First-principles data

Within DFT (PBE), Ta3S4 (C2/m) (-1% uniaxial strain along [100]) is found to have an a of 13.45 Å, a b lattice parameter of 3.252 Å, a length of lattice vector c of 6.094 Å, a mass per unit volume of 9.130 g/cm³, a mean NN distance of 2.480 Å and a min. Ta–1NN distance of 2.458 Å. Within DFT (PBE), PbSiC2 (P3m1, trigonal) (P3m1 order with 12% unlike pairs) is found to have an energy relative to the P63mc ordering of 39.69 meV atom⁻¹. VNbCN (R3m) was studied in DFT-LDA, where its electronic DOS in a window of about ±0.2 eV centered on the Fermi energy equals 0.418 states/eV per atom and its Fermi-surface average of vF equals 4.735 10⁵ m/s. Within rev-vdW-DF2, W2Hf2SeTe7 (P3m1) is found to have a mass per unit volume of 8.752 g/cm³, a mean NN distance of 2.786 Å, an a of 3.641 Å and a mean Hf-site bond distance (CN = 6) of 2.862 Å. MoPI (P-6m2) (at 1.5 GPa) was studied in DFT-LDA, where its cell volume per atom equals 19.0 Å^3/atom. MoReSSe3 (P3m1) was studied in DFT-LDA, where its theoretical band-gap energy equals 0.00 eV. Pt2InAs (Pmn21) was studied in PET-OMAD-S (machine-learned potential), where its E_form equals -0.38 eV atom⁻¹. Within DFT (PBEsol), ordered Na0.5Li0.5NbO3 (R3, rhombohedral) (+0.75% shear strain between [0001] and [11-20]) is found to have a mean NN distance of 1.955 Å, a min. O–1NN distance of 1.878 Å and a d_max from O to its first coordination shell of 2.298 Å. lithium tantalum oxide (Li5TaO5) (C2/m, monoclinic) was studied in hybrid DFT (HSE06), where its theoretical Eg (direct) equals 5.364 eV. titanium tantalum carbide (TiTaC2) (Pmmn, orthorhombic) (+2.4% uniaxial strain along [100]) was studied in MACE-MPA-0 (machine-learned potential) (remark: without LO-TO splitting), where its top zone-centre optical mode equals 662 cm⁻¹. Within B3LYP, layered hexagonal AlN (P63/mmc) (+2.4% uniaxial strain along [0001]) is found to have a theoretical band-gap energy of 4.98 eV. Experiment gives unstrained AlN (hexagonal) a band gap of 6.2 eV (300 K, direct). hexagonal CdSe was studied in r2SCAN+D3(BJ), where its theoretical band-gap energy equals 1.14 eV. Measurements on it find a band gap of 1.7 eV (bulk).